CaAg in Cmcm, (001) surface, 4.7 Å film
functional: WC
remark: doubtful: it includes the strain energy of another functional's geometry
surface energy: 0.79 J/m²

Sn<sub>3</sub>PtTe<sub>8</sub> in No. 164, (10-10) slab, d<sub>slab</sub> = 7.4 Å
functional: PBE
surface energy: 0.23 J/m²